With LDA, we obtain for the V_In× defect (site 2 of 2) in rhombohedral YIn3Te4 (R-3m) (periodic cell with 32 atoms) a D(E) averaged from about 0.4 eV below to about 0.4 eV above EF of 0.256 states/eV per atom.